According to DFT (PBEsol), PbSiC2 in P3m1 has a ΔE_f of 0.84 eV/atom.

According to MACE-MPA-0 (machine-learned potential), CuSbSe2 in P3m1 has a mean atomic volume of 26.8 Å3/atom.